According to DD-PBE0 on HSE06 geometries, a nearest-neighbor C_O–S_O pair in monoclinic hafnium dioxide (charge -1, spin 1/2, on the O site with 4 Hf at a mean 2.20 Å and the O site with 3 Hf at a mean 2.08 Å, about C1 symmetry, nucleus: O with 3 Hf at 2.02 to 2.18 Å, 4.25 Å from the atom with the most spin) (remark: this charge is never the stable one) has an isotropic part of the ¹⁷O hyperfine tensor of -5.41 MHz, an anisotropic part b of the ¹⁷O hyperfine interaction (A∥ = a_iso + 2b) of -1.92 MHz, an e²qQ/h for ¹⁷O of 0.64 MHz and a Voronoi spin population of the atom of 0.011 electrons.